{"compound": "Co4Fe4PdPt3Ni4", "space_group": "No. 12", "method": "DFT-HSE06", "remark": "doubtful: it includes the strain energy of another functional's geometry", "mixing energy relative to CoFePdNi and CoFePtNi in the P2/m structure [meV atom⁻¹]": -13.84}